ordered NaTaSe$_{1.5}$S$_{0.5}$ (P3m1) | PET-OMat-S (machine-learned potential) | stiffness matrix element C44: 35.55 GPa | isotropic Poisson ratio (VRH): 0.251 | longitudinal sound speed in the polycrystalline material: 4.186 km/s | polycrystalline transverse sound velocity: 2.415 km/s | Debye temperature from elastic constants: 294.4 K
Co1 Ni1 Si1 (P6$_3$/mmc), lattice parameters set to CoPdSi values | GGA-PBEsol | magnetic moment per atom: 0.00 μB per atom
B4 Lu2 Rh5 (Fmmm) | GGA-PBEsol | formation energy per atom: -0.72 eV/atom
Bi4 Sc5 Se1 (I4/mmm) | r2SCAN meta-GGA | electronic density of states near the Fermi level (within about 0.2 eV): 0.285 states/eV per atom
strontium iron niobate (Sr$_2$FeNbO$_6$) (C2/m) | HSE06 hybrid DFT (remark: not the ground state) | maximum site-projected spin moment: 4.182 Bohr magnetons
AlB2-type manganese diboride | DFT-LDA (remark: not the ground state) | magnetic moment per atom: 0.54 μB per atom [observed: saturation moment per atom 0.0633 μB (AlB2 type)]
Nb1 W1 (Cmmm) | GGA-PBEsol | V/N: 16.4 Å^3/atom
Al4 As5 In2 Sb1 (P3m1) | SCAN (remark: doubtful: it includes the strain energy of another functional's geometry) | formation energy per atom: -0.43 eV/atom
ordered In$_{0.875}$Al$_{0.125}$N (Cm), at 8 GPa | r2SCAN meta-GGA | lattice parameter a: 23.01 angstrom | lattice parameter b: 3.427 angstrom | c-axis length: 5.966 angstrom | mass per unit volume: 6.890 g cm⁻³ | mean nearest-neighbour (NN) spacing: 2.055 angstrom | mean distance between the indium site and the 4 closest atoms: 2.124 angstrom
Ag1 Cl1 H2 O1 (Pmma), +1% (001) biaxial strain | DD-r2SCANH | calculated band gap: 4.33 eV
C$_3$H$_5$N$_9$ (P$\bar{1}$), +2% (001) biaxial strain | optB86b-vdW | calculated band gap: 3.27 eV
Co3 Fe2 Mn5 (P4/mmm) | SevenNet-l3i5 (machine-learned potential) (remark: doubtful: it relaxed to a cell whose proportions differ from the given one's by over 8%) | V/N: 10.5 Å^3/atom
Bi1 Cs2 Na1 (P6$_3$/mmc) | BEEF-vdW | formation energy per atom: -0.37 eV/atom
Co4 Ga3 Ge1 (R$\bar{3}$m), lattice parameters set to Co$_4$Ga$_3$Sn values | MACE-MPA-0 (machine-learned potential) | stiffness matrix element C44: 36.79 GPa | isotropic Poisson ratio (VRH): 0.330 | longitudinal sound speed in the polycrystalline material: 4.412 km/s | polycrystalline transverse sound velocity: 2.223 km/s | Debye temperature from elastic constants: 317.4 K
ordered Ge$_{0.875}$Si$_{0.125}$ (P$\bar{4}$m2), (001) biaxial strain, ε$_∥$ = -2.4%, ε$_⊥$ = 0 | B3LYP (remark: doubtful: the k-mesh, or the interpolation on it, may be too coarse) | calculated minimum direct energy gap: 1.804 eV
Ca1 Mn1 Pd1 (Imma) | GGA-PBEsol (remark: not the ground state) | lowest zone-center optical phonon frequency (negative if imaginary): 105.5 cm^-1
Ca3 N3 Nb1 (Cmcm) | TASK | calculated band gap: 1.29 eV
Ru7Co (Fm-3m), -1.6% biaxial strain in the (001) plane | GFN1-xTB (tight binding) | E(ε) − E(0): 8.418 meV/atom | average in-plane stress (tensile positive): -6.873 GPa
Ni4Cu3 (I4/mmm), +1.5% biaxial strain in the (001) plane, other dimensions held | HSE06 hybrid DFT | electronic density of states near the Fermi level (within about 0.2 eV): 0.382 states/eV per atom | spin polarisation in the vicinity of the Fermi level: -47.10 % | maximum site-projected spin moment: 0.964 Bohr magnetons
Ir5Pd (P4/mmm) | HISS | electronic density of states near the Fermi level (within about 0.2 eV): 0.684 states/eV per atom
Ca1 H4 Ti1 (R$\bar{3}$m), lattice parameters set to SrTiH$_4$ values | GGA-PBEsol | stiffness matrix element C33: 122.7 GPa | stiffness matrix element C44: 46.51 GPa | isotropic Poisson ratio (VRH): 0.180 | longitudinal sound speed in the polycrystalline material: 6.572 km/s | polycrystalline transverse sound velocity: 4.104 km/s | Debye temperature from elastic constants: 617.4 K
N1 O1 Y8 (C2), -1.5% (010) biaxial strain | GGA-PBEsol | calculated band gap: 0.00 eV
Rh4 Y1 Zn1 Zr2 (R$\bar{3}$m) | r2SCAN meta-GGA | electronic density of states near the Fermi level (within about 0.2 eV): 0.653 states/eV per atom
C$_7$H$_8$Te (P2$_1$) | MGGAC | calculated band gap: 3.29 eV
Cl2 K1 Tl1 (R$\bar{3}$m) | HSE06 hybrid DFT | calculated minimum direct energy gap: 4.713 eV | G$_H$: 8.29 GPa | VRH Young's modulus: 21.56 GPa | stiffness matrix element C11: 28.18 GPa | stiffness matrix element C12: 10.85 GPa | stiffness matrix element C13: 14.62 GPa
Ga1 Ge1 In1 Te4, ultrathin sheet | GGA-PBEsol | formation energy per atom: -0.15 eV/atom
Ge2 Nb1 Ta2 (P4/mbm) | GGA-PBEsol | formation energy per atom: -0.38 eV/atom
Ca1 Ni1 Si2 (R$\bar{3}$m) | HSE06 hybrid DFT (remark: without LO-TO splitting) | highest-frequency Γ mode without LO–TO splitting: 341 cm^-1
BaAsO3 (Fm-3m) | MACE-MPA-0 (machine-learned potential) | lowest zone-center optical phonon frequency (negative if imaginary): -213.6 cm^-1
Ag5 Cu5 Sn2 (Pmmm), lattice parameters set to Ag$_5$Pd$_5$Sn$_2$ values | MS-B86bl | electronic density of states near the Fermi level (within about 0.4 eV): 0.304 states/eV per atom
Ga2 Np1 (Fd$\bar{3}$m) | DFT-LDA (remark: without LO-TO splitting) | highest-frequency Γ mode without LO–TO splitting: 272 cm^-1
Cr2 N4 Ti1 V1 (P2/m) | r2SCAN meta-GGA (remark: doubtful) | electronic density of states near the Fermi level (within about 0.4 eV): 0.419 states/eV per atom | E − E(Pmmm ordering): -3.667 meV/atom